{"formula": "B₆N₅As", "sg": "Amm2", "xc": "PET-OMAD-S (machine-learned potential)", "remark": "doubtful: it includes the strain energy of another functional's geometry", "formation energy [eV per atom]": -0.66}